First-principles data

Task: estimate the strained cells' stresses (r2SCAN+rVV10) result for stannite Cu2CdSiTe4 in I-42m.
Answer: longitudinal modulus M passed to AMSET 88 GPa

Task: estimate the r²SCAN result for double perovskite La2MgPtO6 (temperature: 900, carriers: electrons, doping: 19).
Answer: longitudinal modulus M passed to AMSET 253 GPa

Task: estimate the strained cells' stresses (r2SCAN+rVV10) result for SbAsTe3 in #12 (temperature: 900, carriers: electrons, doping: 19).
Answer: longitudinal modulus M passed to AMSET 48 GPa

Task: estimate the strained cells' stresses (r2SCAN) result for Mg6Se5S in #12.
Answer: longitudinal modulus M passed to AMSET 132 GPa

Task: estimate the strained cells' stresses (r2SCAN+rVV10) result for KGaSb4 in #62.
Answer: longitudinal modulus M passed to AMSET 51 GPa

Task: estimate the r²SCAN result for chalcopyrite CuAlSe2 in I-42d (temperature: 600, carriers: holes, doping: 19).
Answer: longitudinal modulus M passed to AMSET 114 GPa

Task: estimate the strained cells' stresses (r2SCAN+rVV10) result for galenobismutite (PbBi2S4).
Answer: longitudinal modulus M passed to AMSET 63 GPa

Q: What does strained cells' stresses (r2SCAN+rVV10) give for Bi2SnS4 in R-3m?
A: The longitudinal modulus M passed to AMSET is 70 GPa.